rev-vdW-DF2 run on CH2C(O)O(ads) → CHC(O)O(ads) + H(ads) on the Rh(100) surface (remark: not checked against measurements) finished: surface reaction energy ΔE, each adsorbate in its own cell = 0.18 eV
rev-vdW-DF2 run on reaction Ir(CH2CHCH2)3* + O* → Ir(CH2CHCH2)2* + CH2CH(CH2)O* on the Ir(100) surface (remark: this method puts whole depositions too far uphill) finished: surface reaction energy ΔE, each adsorbate in its own cell = -3.92 eV